First-principles data

crystal, space group, case, method, remark, surface energy per unit area [J/m^2]
(100)-oriented Ta4AlSi surface, "I422, #97", 12.4 Å thick layer, r2SCAN+SOC, -, 3.1
CdZnGe2O6, C2/c, "(001) surface, 10.6 Å film", SevenNet-0 (machine-learned potential), -, 0.9
(100)-oriented Au2Zn2In surface, "P4/mbm, #127", 3.9 Å thick layer, SG4, doubtful: it includes the strain energy of another functional's geometry, 1.0
LaIrZn, P-6m2, "(11-20) surface, 6.5 Å film", LDA, doubtful: it includes the strain energy of another functional's geometry, 1.4
(10-10)-oriented NiCuSn2 surface, "P-3m1, #164", 13.9 Å thick layer, r2SCAN+rVV10, -, 1.3
(100)-oriented LaPtGe3 surface, "I4mm, #107", 4.5 Å thick layer, PBEsol, -, 0.9
Pd4Au3Sn2, C2/m, "(100) surface, 8.4 Å film", PBEsol, -, 1.3
(100)-oriented MgZrSn surface, "P4/nmm, #129", 10.2 Å thick layer, HSE06, doubtful: it includes the strain energy of another functional's geometry, 1.3
(11-20)-oriented rh-In2O3 surface, -, 5.5 Å thick layer, PBEsol, -, 1.3
TiAl2, P63/mmc, "(10-10) surface, 8.8 Å film", BEEF-vdW, doubtful: it includes the strain energy of another functional's geometry, 1.6
(11-20)-oriented SrAuAg surface, "P-6m2, #187", 4.7 Å thick layer, MACE-MPA-0 (machine-learned potential), -, 0.6
(100)-oriented KPbF2Br surface, "Cmcm, #63", 8.9 Å thick layer, PET-MAD-S 1.6 (machine-learned potential), -, 0.3
(11-20)-oriented VHfNbC3 surface, "P3m1, #156", 7.8 Å thick layer, PBEsol, -, 3.4
InNiSb, F-43m, "(110) surface, 4.4 Å film", LDA, -, 1.0
(110)-oriented Cs2KIrF6 surface, "Fm-3m, #225", 12.8 Å thick layer, r2SCAN, -, 0.4
(010)-oriented SrPtIn surface, "Pnma, #62", 6.8 Å thick layer, PBEsol, -, 0.9
(110)-oriented CsO surface, "Cmce, #64", 13.3 Å thick layer, HSE06, -, 0.2
ScCuSSe, C2/m, "(100) surface, 12.4 Å film", r2SCAN+SOC, doubtful: it includes the strain energy of another functional's geometry, 0.4
(311)-oriented NbRh3 surface, "Pm-3m, #221", 3.5 Å thick layer, r2SCAN+rVV10, -, 3.2
(100)-oriented Ni2AuIn surface, "I-4m2, #119", 7.6 Å thick layer, HSE06, doubtful: it includes the strain energy of another functional's geometry, 1.5
(001)-oriented NbO2 surface, "P2_1/c, #14", 10.1 Å thick layer, SevenNet-0 (machine-learned potential), -, 1.0
(11-20)-oriented K2Na2HgAs2 surface, "R-3m, #166", 8.0 Å thick layer, MS0, doubtful: it includes the strain energy of another functional's geometry, 0.3
(010)-oriented AgCu2AuSn2 surface, "Cmcm, #63", 18.9 Å thick layer, HISS, doubtful: it includes the strain energy of another functional's geometry, 0.6
VMoSi, P-62m, "(10-10) surface, 17.2 Å film", HSE06, doubtful: it includes the strain energy of another functional's geometry, 2.6
(10-10)-oriented Au5Al surface, "P-62m, #189", 17.2 Å thick layer, MACE-MPA-0 (machine-learned potential), -, 0.8
Y2SiS, I41/amd, "(101) surface, 10.1 Å film", SevenNet-0 (machine-learned potential), -, 1.1
(11-20)-oriented KCuSe surface, "P6_3/mmc, #194", 6.2 Å thick layer, r2SCAN, -, 0.4
(010)-oriented Y2Se3 surface, "C2/c, #15", 18.0 Å thick layer, PBEsol, -, 0.5
HfWO4, P4/nmm, "(100) surface, 3.5 Å film", PET-OMat-S (machine-learned potential), "doubtful: the cells may differ in a second way, such as a distortion that only some of them made, so their differences needn't come from the stated change", 1.1
(111)-oriented Mg6Bi2N surface, "Fm-3m, #225", 20.8 Å thick layer, r2SCAN, -, 0.5
(010)-oriented ordered Mg0.5Cd0.5S0.75Se0.25 surface, "Cm, #8", 10.3 Å thick layer, LDA, doubtful: it includes the strain energy of another functional's geometry, 0.5
ScInAl2N4, P3m1, "(11-20) surface, 5.0 Å film", LDA, doubtful: it includes the strain energy of another functional's geometry, 1.8